r2SCAN+rVV10 predicts that the (11-20) surface of Fe2CoNi (R3m) (6.2 Å film) has a largest on-site spin moment of 3.207 μ_B. DFT-r2SCAN predicts that Na3Sr3La3OF17 (P1) has a largest on-site spin moment of 0.904 μ_B. N12 predicts that a Re_Mg center in Mg2PN3 (Cmc2_1, No. 36) (substitution level 1/16) (remark: doubtful: differences from other cells or methods may come from unequal k-meshes, smearings or other settings) has a largest on-site spin moment of 1.787 μ_B. mBEEF gives a Sb_Te center (site 2 of 2) in ordered Ba0.5Sr0.5Te (R3m, No. 160) (substitution level 1/14) (remark: doubtful: differences from other cells or methods may come from unequal k-meshes, smearings or other settings) a largest on-site spin moment of 0.269 μ_B. vdW-DF2 predicts that Mn2CoAl (F-43m) (remark: doubtful) has a largest on-site spin moment of 2.663 μ_B. DFT-PBEsol gives K2NaMnCl6 (I4/m) a largest on-site spin moment of 3.548 μ_B. r2SCAN+rVV10 gives the (110) surface of Ba2FeBiO6 (Fm-3m) (8.7 Å film) (remark: not the ground state) a largest on-site spin moment of 3.970 μ_B. r2SCAN+D3(BJ) predicts that MgV2HfO6 (R3, No. 146) has a largest on-site spin moment of 1.660 μ_B. DFT-PBEsol predicts that a H_i× center in ScAgH4Cr2O10 (P-1, No. 2) (supercell size: 36 atoms) (remark: doubtful: differences from other cells or methods may come from unequal k-meshes, smearings or other settings) has a largest on-site spin moment of 0.685 μ_B. r2SCAN+rVV10 predicts that a (001)-oriented surface of NaFeGe2O6 pyroxene (7.9 Å thick film) (remark: not the ground state) has a largest on-site spin moment of 4.035 μ_B. DFT-HSE06 gives CoSeBr (Pmmn, No. 59) a largest on-site spin moment of 0.030 μ_B. DFT-HSE06 gives a (001)-oriented surface of NaCl-type GdBi (15.7 Å thick film) a largest on-site spin moment of 6.909 μ_B.